Simulation summary

Q: What does ωB97M-V//r2SCAN+rVV10 give for WF6 adsorbate on NH2/NH-terminated β-Si3N4(10-10) (4.5 NH2 nm⁻², 4.5 NH nm⁻²) (undissociated, 0.76 molecules/nm²) (remark: not checked against measurements; a bond of the surface opens)?
A: The adsorbate binding energy E_b (more negative = stronger binding) is -1.22 eV.

Task: estimate the ωB97M-V//r2SCAN+rVV10 result for CO on the clean SrO-terminated tetragonal SrTiO3(001) surface (undissociated, 0.83 molecules/nm²) (remark: the real surface's reconstruction is left out; a bond of the surface opens).
Answer: adsorbate binding energy E_b (more negative = stronger binding) -0.90 eV

Q: What does optB88-vdW//rev-vdW-DF2 give for adsorbed SiH3N(CH3)2 on Si-terminated NiSi2(111) carrying 8.7 pre-adsorbed Cl per nm² (lateral cell area: 1.15 nm²) (remark: the same calculation in rev-vdW-DF2 missed its lab check on clean surfaces; the surface itself rearranges)?
A: The adsorption energy ΔE_ads (exothermic negative) is -0.54 eV.

Task: estimate the r2SCAN+rVV10//rev-vdW-DF2 result for adsorbed SiHCl3 on the Ni-terminated δ-phase Ni2Si(100) slab (lattice parameters b < a < c) with a preadsorbed Si coverage of 13.4 nm⁻² (lateral cell area: 1.05 nm²) (remark: the same calculation in rev-vdW-DF2 missed its lab check on clean surfaces).
Answer: adsorption energy ΔE_ads (exothermic negative) -0.48 eV

Q: What does RPBE//rev-vdW-DF2 give for adsorbed Si2H6 on Si-terminated Mo3Si(110) carrying 17.7 pre-adsorbed F per nm² (lateral cell area: 1.35 nm²) (remark: the same calculation in rev-vdW-DF2 missed its lab check on clean surfaces; the surface itself rearranges; it may split as it lands)?
A: The adsorption energy ΔE_ads (exothermic negative) is 0.13 eV.

Q: What does r2SCAN+rVV10//rev-vdW-DF2 give for Al(dmap)Cl2 adsorbed on Al-terminated Ni2Al3(10-11) (dmap: 1-dimethylamino-2-propoxide) (remark: the same calculation in rev-vdW-DF2 missed its lab check)?
A: The adsorption energy ΔE_ads (exothermic negative) is -2.20 eV and the E_form (ref. Al(s), CH4(g), H2O(g), NH3(g), HCl(g), H2(g)) is -1.36 eV.

Q: What does r2SCAN+rVV10//rev-vdW-DF2 give for AlH3(N(CH3)3) adsorbed on Al/Ir-terminated IrAl(110) precovered with 3.9 Al per nm² (lateral cell area: 1.02 nm²) (remark: the same calculation in rev-vdW-DF2 missed its lab check on clean surfaces; the surface itself rearranges)?
A: The adsorption energy ΔE_ads (exothermic negative) is -2.32 eV.

Task: estimate the r2SCAN+rVV10 result for BuSH adsorbed on bare monoclinic ZrO2(-111) (undissociated, 0.75 molecules/nm²) (remark: not checked against measurements; at best metastable, as a reacted form is lower in r2SCAN+rVV10).
Answer: adsorbate binding energy E_b (more negative = stronger binding) -1.26 eV

Task: estimate the RPBE//rev-vdW-DF2 result for Sc(Me-amd)Cp2 adsorbed on Al/Sc-terminated Al3Sc(111) precovered with 2.0 Me-amd per nm² (2.03 nm² cell, Me-amd: N,N'-dimethylacetamidinate) (remark: the same calculation in rev-vdW-DF2 missed its lab check on clean surfaces).
Answer: adsorption energy ΔE_ads (exothermic negative) 0.63 eV

Task: estimate the optB88-vdW//rev-vdW-DF2 result for atomic Br adsorbed on Al-terminated Al3Ta(110) precovered with 7.2 Br per nm² (1.4 nm² cell) (remark: the same calculation in rev-vdW-DF2 missed its lab check on clean surfaces; the surface itself rearranges; the layer rearranges into a lower form than its reference; the layer has a lower arrangement that the search missed; may include a further rebuilding of the surface).
Answer: adsorption energy ΔE_ads (exothermic negative) -3.00 eV

Task: estimate the rev-vdW-DF2 result for CH3CH(CH3)OH on PF3-precovered Ru(0001) (2.9 PF3/nm²) (lateral cell area: 1.02 nm²) (remark: this method missed its lab check on clean surfaces).
Answer: adsorption energy ΔE_ads (exothermic negative) -1.09 eV and change in adsorption energy relative to the clean surface (positive = weaker binding) -0.18 eV

Q: What does rev-vdW-DF2 give for CH2CHNH2* on Co/Si-terminated CoSi2(110) (remark: this method missed its lab check)?
A: The adsorption energy ΔE_ads (exothermic negative) is -1.54 eV and the formation energy w.r.t. CH4(g) + NH3(g) + H2(g) is 1.26 eV.

Task: estimate the rev-vdW-DF2 result for Ir(hfac)(CO)2 adsorbed on Ir(211) precovered with 2.2 B per nm² (1.82 nm² cell, hfac: hexafluoroacetylacetonate) (remark: this method missed its lab check on clean surfaces).
Answer: adsorption energy ΔE_ads (exothermic negative) -3.34 eV

Task: estimate the RPBE//rev-vdW-DF2 result for CH2CHCHCCH2* on Al/Cu-terminated η2-CuAl(001), Miller indices in the b < c < a setting (remark: the same calculation in rev-vdW-DF2 missed its lab check).
Answer: adsorption energy ΔE_ads (exothermic negative) -1.39 eV and formation energy w.r.t. CH4(g) + H2(g) 6.16 eV

Task: estimate the RPBE//rev-vdW-DF2 result for the NO adsorbate on Rh(111) precovered with ethylcyclopentadienyl at an areal density of 1.9 nm⁻² (lateral cell area: 1.57 nm²) (remark: the same calculation in rev-vdW-DF2 missed its lab check on clean surfaces).
Answer: adsorption energy ΔE_ads (exothermic negative) -2.00 eV

Q: What does ωB97M-V//r2SCAN+rVV10 give for HCOOH on the (111) face of fluorinated bixbyite In2O3 with 3.4 bridging F/nm² (undissociated, 0.56 molecules/nm²) (remark: not checked against measurements; at best metastable, as a reacted form is lower in r2SCAN+rVV10; a bond of the surface opens)?
A: The adsorbate binding energy E_b (more negative = stronger binding) is -1.29 eV.

Task: estimate the rev-vdW-DF2//r2SCAN+rVV10 result for InMe3 adsorbed on chlorinated α-Al2O3(0001), with 5.1 terminal Cl and 5.1 bridging OH per nm² (undissociated, 0.73 molecules/nm²) (remark: not checked against measurements; at best metastable, as a reacted form is lower in r2SCAN+rVV10).
Answer: adsorbate binding energy E_b (more negative = stronger binding) -0.41 eV

Q: What does RPBE-D3//r2SCAN+rVV10 give for octafluorocyclobutane adsorbed on aminated monoclinic HfO2(001), with 3.8 bridging NH2 and 3.8 bridging OH per nm² (undissociated, 0.95 molecules/nm²) (remark: not checked against measurements; the surface is metastable, as it has a lower form)?
A: The adsorbate binding energy E_b (more negative = stronger binding) is -0.24 eV.

Q: What does optB88-vdW//rev-vdW-DF2 give for Si2Cl6 on Ni/Si-terminated NiSi(111) with 7.8 preadsorbed Ni atoms/nm² (lateral cell area: 1.16 nm²) (remark: the same calculation in rev-vdW-DF2 missed its lab check on clean surfaces; an adsorbed state may be short-lived)?
A: The adsorption energy ΔE_ads (exothermic negative) is -1.21 eV.

Task: estimate the optB88-vdW//rev-vdW-DF2 result for RuCl3* on Al/Ru-terminated RuAl(110) (remark: the same calculation in rev-vdW-DF2 missed its lab check; some starts fell apart, so it may be short-lived).
Answer: adsorption energy ΔE_ads (exothermic negative) -4.85 eV and formation energy relative to Ru(s), HCl(g) and H2(g) -2.41 eV

Q: What does RPBE-D3//r2SCAN+rVV10 give for EtSH adsorbed on α-quartz SiO2(10-10) with 7.6 vicinal silanols per nm² (undissociated, 0.76 molecules/nm²) (remark: the same calculation in r2SCAN+rVV10 missed its lab check)?
A: The adsorbate binding energy E_b (more negative = stronger binding) is -0.47 eV.

Task: estimate the optB88-vdW//rev-vdW-DF2 result for SiH3CH3 on N(CH3)2-covered C54 TiSi2(111) (Si-terminated, initially 3.7 N(CH3)2/nm²) (lateral cell area: 1.36 nm²) (remark: the same calculation in rev-vdW-DF2 missed its lab check on clean surfaces).
Answer: adsorption energy ΔE_ads (exothermic negative) -0.40 eV

Task: estimate the RPBE-D3//r2SCAN+rVV10 result for CoCp(CO)2 adsorbed on GaN(0001), with OH on three in four of the top Ga atoms and H2O on the rest (undissociated, 0.95 molecules/nm²) (remark: not checked against measurements; the slab has an unscreened polarization field; the surface is metastable, as it has a lower form).
Answer: adsorbate binding energy E_b (more negative = stronger binding) -0.56 eV

Task: estimate the optB88-vdW//rev-vdW-DF2 result for adsorbed Al(CH3)3 on Al-terminated Al3Ti(110) carrying 15.0 pre-adsorbed F per nm² (lateral cell area: 1.4 nm²) (remark: the same calculation in rev-vdW-DF2 missed its lab check on clean surfaces; the surface itself rearranges; the layer has a lower arrangement that the search missed; may include a further rebuilding of the surface).
Answer: adsorption energy ΔE_ads (exothermic negative) -0.87 eV

Task: estimate the r2SCAN+rVV10//rev-vdW-DF2 result for SiHCl3 adsorbate on the Co/Si-terminated CoSi(100) surface carrying 1.9 C2H5C5H4 per nm² (lateral cell area: 1.56 nm²) (remark: the same calculation in rev-vdW-DF2 missed its lab check on clean surfaces; it may split as it lands; the slab's lower magnetic state isn't used).
Answer: adsorption energy ΔE_ads (exothermic negative) -0.66 eV

Task: estimate the HSE06-D3//r2SCAN+rVV10 result for SiH3(NiPr2) adsorbate on a substrate-free WS2 monolayer (undissociated, 0.72 molecules/nm²) (remark: not checked against measurements).
Answer: adsorbate binding energy E_b (more negative = stronger binding) -0.77 eV

Q: What does HSE06-D3//r2SCAN+rVV10 give for Hf(NMe2)4 adsorbed on bare InAs(110) (coverage 0.64 per nm², intact) (remark: the same calculation in r2SCAN+rVV10 missed its lab check)?
A: The adsorbate binding energy E_b (more negative = stronger binding) is -2.10 eV.

Task: estimate the HSE06-D3//r2SCAN+rVV10 result for pyridine adsorbed on bare Si(111), with adatoms and rest atoms (2×2) (undissociated, 0.65 molecules/nm²) (remark: the same calculation in r2SCAN+rVV10 missed its lab check).
Answer: adsorbate binding energy E_b (more negative = stronger binding) -1.66 eV

Task: estimate the r2SCAN+rVV10 result for adsorbed dimethylamine on an adsorbate-free TaC(100) surface (undissociated, 0.78 molecules/nm²) (remark: this method missed its lab check).
Answer: adsorbate binding energy E_b (more negative = stronger binding) -1.42 eV

Q: What does r2SCAN+rVV10 give for MoCl5 over fluorinated rutile SnO2(110) bearing F at 4.7 nm⁻² in terminal and 4.7 nm⁻² in bridging sites (undissociated, 0.78 molecules/nm²) (remark: not checked against measurements; the gap nearly closes, so it's sensitive to the cell and method; depends on the slab's thickness)?
A: The adsorbate binding energy E_b (more negative = stronger binding) is -0.91 eV.

Q: What does rev-vdW-DF2//r2SCAN+rVV10 give for MgCp2 adsorbed on a free monolayer of h-BN (undissociated, 0.74 molecules/nm²) (remark: not checked against measurements)?
A: The adsorbate binding energy E_b (more negative = stronger binding) is -0.41 eV.

Q: What does RPBE//rev-vdW-DF2 give for CH3N(CH3)CH2C(CH3)O on the Al/Cu-terminated (101) facet of the θ phase of CuAl2 (remark: the same calculation in rev-vdW-DF2 missed its lab check)?
A: The adsorption energy ΔE_ads (exothermic negative) is -0.48 eV and the formation energy w.r.t. CH4(g) + H2O(g) + NH3(g) + H2(g) is 5.89 eV.